DFT results

compound; space group; case; method; remark; result
FeIr₂Ni intermetallic; I4̄m2; (100)-oriented surface, 7.3-Å-thick slab; LDA; -; "density of states within about 0.2 eV of the Fermi level 1.307 states/eV per atom; spin polarisation near the Fermi level -12.92 %; largest spin moment on one atom 2.960 μB"
Zr6C5O; C2/m; -; HSE06; -; formation energy -1.37 eV/atom
SrMgAu intermetallic; Pnma; (001)-oriented surface, 4.5-Å-thick slab; LDA; -; density of states within about 0.2 eV of the Fermi level 0.574 states/eV per atom
Pd₃Te₃Se; Cm; -; HSE06+D3(BJ); doubtful: it includes the strain energy of another functional's geometry; formation energy -0.38 eV/atom
cadmium oxide; I4/m; (100)-oriented surface, 9.0-Å-thick slab; HISS; -; electron affinity 3.92 eV
Ba₅Mg₄In₄ intermetallic; C2/m; -; r2SCAN; -; calculated band gap 0.00 eV
Pd2AgSn; Fm-3m; (110) surface, 6.8 Å film; HSE06; -; density of states within about 0.2 eV of the Fermi level 0.390 states/eV per atom
VMo intermetallic; Fd3̄m; (110)-oriented surface, 8.6-Å-thick slab; r2SCAN; -; "mean distance to the nearest neighbour 2.577 Å; distance between the film's outermost nuclei 6.368 Å; shortest distance between two atoms 2.570 Å"
La₆CuSe₅ (lanthanum copper selenide); C2/m; neutral lanthanum-site vacancy (site 2 of 2), supercell of 36 atoms; r2SCAN; -; density of states within about 0.4 eV of the Fermi level 0.624 states/eV per atom
CeRh₂Ge₂ (cerium rhodium germanide); I4/mmm; -; HISS; doubtful; magnetic moment 0.18 μB/atom
Ti₅Co₃Al₂ intermetallic; P4/mmm; -; r2SCAN; -; "spin polarisation near the Fermi level 38.91 %; largest spin moment on one atom 1.468 μB"
LaY₃Ni₈ intermetallic; Cm; neutral nickel-site vacancy (site 1 of 4), supercell of 36 atoms; HSE06; -; density of states within about 0.4 eV of the Fermi level 0.411 states/eV per atom